Simulation summary

| compound | system | theory | remark | result |
|---|---|---|---|---|
| T-phase (P42/nmc) HfO2 (101) film with 5 layers of metal ions and vacuum on both sides | hkl for a 3.6 × 3.6 × 5.2 Å cell, 4 O_ads (peroxo) per 45 Å² cell per side | r²SCAN+rVV10 | not checked against measurements; the film left that phase as it relaxed, and what it became depends on the search | effective coordination number in cation layer 1 (counted from the face with the higher vacuum level) 7.4; effective coordination number in cation layer 2 (counted from the face with the higher vacuum level) 6.1; effective coordination number in cation layer 3 (counted from the face with the higher vacuum level) 6.0; effective coordination number in cation layer 4 (counted from the face with the higher vacuum level) 6.3; effective coordination number in cation layer 5 (counted from the face with the higher vacuum level) 7.1 |
| T-phase (P42/nmc) Hf0.5Zr0.5O2 (001) film with 2 layers of metal ions and vacuum on both sides | top and bottom each with 2 replacement(s) of one O by 2 F per 26 Å² cell, alternating atomic layers of Hf and Zr, (hkl) in the 3.6 × 3.6 × 5.2 Å setting | r²SCAN+rVV10 | not checked against measurements; the film left that phase as it relaxed, and what it became depends on the search | effective coordination number in cation layer 1 (counted from the surface, mean of both faces) 6.9 |
| T-phase (P42/nmc) ZrO2 (100) film with 10 layers of metal ions and vacuum on both sides | 3.6 x 3.6 x 5.2 Å reference cell for hkl, uncovered surfaces | r²SCAN+rVV10 | not checked against measurements; it may have no barrier to the lower form; only metastable | effective coordination number in cation layer 1 (counted from the surface, mean of both faces) 5.6; effective coordination number in cation layer 2 (counted from the surface, mean of both faces) 6.3; effective coordination number in cation layer 3 (counted from the surface, mean of both faces) 7.1; effective coordination number in cation layer 4 (counted from the surface, mean of both faces) 6.7; effective coordination number in cation layer 5 (counted from the surface, mean of both faces) 6.8 |